- FrMnF3 (space group #221): HSE calculated minimum direct energy gap 5.91 eV, bandgap calculated with spin–orbit coupling (SOC) 5.86 eV
- Sr3Pd7Sb2 (space group #10): r²SCAN R at λ = 450 nm 49 %, R at λ = 550 nm 49 %, R at λ = 633 nm 48 %, R at λ = 650 nm 48 %